Calculated properties

With PET-MAD-S 1.6 (machine-learned potential), we obtain for SrCaF₄ in P4/mmm, #123 a volume of 14.8 Å³ per atom.

Calculations on Pb₂ZrHfO₆ in Amm2, #38 (on the lattice of Pb2ZrTiO6) with DFT-r2SCAN yield a calculated smallest direct gap of 2.664 eV.

Calculations on GaAlO3 in R-3 (R-3 order with 62% unlike pairs) with SevenNet-0 (machine-learned potential) yield a volume of 9.4 Å³ per atom.

Calculations on Cd₂Zn₃Te₅ in R3m, #160 with SevenNet-l3i5+D3(BJ) (machine-learned potential) yield an elastic constant C44 of 12.52 GPa, a Poisson's ratio (Hill average) of 0.352, a longitudinal speed of sound in a polycrystal of 3.339 km/s, a transverse speed of sound in a polycrystal of 1.594 km/s and an elastic Debye temperature of 170.2 K.

Calculations on ScYAl₂O₆ in P3̄m1, #164 with DFT-PBEsol yield an electron effective mass of 0.42 electron masses.

Calculations on Rb2Na2PCl in R-3m with DFT-PBE (remark: doubtful) yield a density of states within about 0.2 eV of the Fermi level of 0.255 states/eV per atom.

Calculations on Ag5In3Sn4 in Pmm2 with PET-OMat-S (machine-learned potential) (remark: without LO-TO splitting) yield a highest zone-center phonon of 119 cm⁻¹.

Calculations on Ba₂Pt₅Pd₅ in Cmmm, #65 (-2.25% biaxial strain in the (001) plane) with DFT-PBEsol yield a density of states within about 0.4 eV of the Fermi level of 0.719 states/eV per atom, an energy relative to the unstrained cell of 17.46 meV/atom and a mean in-plane stress, positive in tension of -6.608 GPa.

Calculations on Te in Pm-3m with vdW-DF-cx yield a density of states within about 0.2 eV of the Fermi level of 0.563 states/eV per atom and a mean Fermi velocity of 15.84 10⁵ m/s.

Calculations on NbWMo₂S₈ in Cm, #8 (at 3 GPa) with PBE+D3(BJ) (remark: doubtful) yield a density of states within about 0.4 eV of the Fermi level of 0.238 states/eV per atom.

Calculations on α-Bi₂SeO₅ in Aem2, #39 (-4.5% biaxial strain in the (100) plane) with r2SCAN+D3(BJ) (remark: doubtful) yield an energy relative to the unstrained cell of 24.06 meV/atom.

With DFT-PBEsol, we obtain for GaAl3O6 in R3 (+3.6% shear strain between [11-20] and [0001]) (remark: doubtful) a hole mass (harmonic mean over directions) of 1.742 m_e.

Calculations on Cd2SSe in P-4m2 (+1.2% shear strain between [100] and [001]) with Stillinger-Weber (force field) yield a lowest optical phonon at the zone centre (negative if imaginary) of 118.1 cm⁻¹.

Calculations on InAlSb₂ in P4̄m2, #115 (+4.5% shear strain between [001] and [110]) with PBEsol+D3(BJ) yield an energy relative to the unstrained cell of 6.286 meV/atom and a shear stress of 1.475 GPa.

Calculations on GdCoSn₄ in Pmma, #51 with PBE+U yield a largest spin moment on one atom of 6.970 μB.

Measurements on unstrained GaN (P63mc) find an electronic permittivity of 5.5. Measurements on unstrained GaN (wurtzite, P63mc) find a refractive index of 2.4 (at 555 nm, 300 K). With DFT-PBE, we obtain for wurtzite GaN (on the lattice of AlN) a lowest optical phonon at the zone centre (negative if imaginary) of 130.3 cm⁻¹, a mean electronic relative permittivity of 5.459, a long-wavelength refractive index (mean over directions) of 2.336 and a birefringence (extraordinary less ordinary index) of 0.019.

Calculations on LiLu4AlSe8 in F-43m (+2.4% biaxial strain in the (110) plane, other dimensions held) with DFT-PBE yield a hole mass (harmonic mean over directions) of 0.386 m_e.

Calculations on CoNiGeSi in Pm, #6 (-1.6% uniaxial strain along [100]) with DFT-PBE yield a volume of 12.7 Å³ per atom.

Calculations on SrSnO₂ in R3m, #160 with MACE-MPA-0 (machine-learned potential) yield a formation energy of -2.01 eV per atom.

With DFT-PBE, we obtain for GeSn₄C in Imm2, #44 a density of states within about 0.2 eV of the Fermi level of 0.276 states/eV per atom.

Calculations on In₆P₃As₂Sb in P3m1, #156 with PBE0 yield a calculated smallest direct gap of 0.629 eV.

With DFT-r2SCAN, we obtain for Ta3NbRu4 in Pmmm a formation energy of -0.34 eV per atom.

With SevenNet-0 (machine-learned potential), we obtain for Zr₄HfC₂N₃ in I4/mmm, #139 a bulk modulus of 242 GPa.

With LAK, we obtain for Ge₂SiC in P4̄m2, #115 (-1% biaxial strain in the (100) plane) a volume of 16.6 Å³ per atom.

Calculations on Y₂Co₂O₃S₃ in P4̄m2, #115 with DFT-PBE yield a magnetic moment of 0.14 μB per atom.

With DFT-PBEsol, we obtain for GaAlP₂ in P3m1, #156 (-1% uniaxial strain along [1-100]) a mean transverse strain of 0.243 %.

Calculations on VTaSe4 in Cmmm (+1.5% uniaxial strain along [001]) with DFT-PBE yield a density of states within about 0.2 eV of the Fermi level of 0.686 states/eV per atom, a spin polarisation near the Fermi level of 75.03 %, a largest spin moment on one atom of 1.639 μB, an energy relative to the unstrained cell of 0.857 meV/atom and a uniaxial stress, positive in tension of 0.941 GPa.

With SevenNet-0 (machine-learned potential), we obtain for CaNb₂O₆ in Fm3̄m, #225 a longitudinal speed of sound in a polycrystal of 8.585 km/s, a transverse speed of sound in a polycrystal of 4.670 km/s and an elastic Debye temperature of 641.3 K.

Calculations on a two-dimensional crystal of BiInSe₃ with PBE+SOC yield a calculated band gap of 0.79 eV.

With PET-OMat-S (machine-learned potential), we obtain for AlInGa₂Zn₂O₈ in Pm, #6 (-0.5% uniaxial strain along [100]) an energy relative to the unstrained cell of 0.149 meV/atom and a uniaxial stress, positive in tension of -0.844 GPa.

Calculations on In₂PI in P3m1, #156 (at 3 GPa) with PBE+D3(BJ) yield a density of states within about 0.4 eV of the Fermi level of 0.224 states/eV per atom.

Calculations on LaCo₂GeSi in I4mm, #107 with SCAN (remark: doubtful: it includes the strain energy of another functional's geometry) yield a formation energy of -0.63 eV per atom.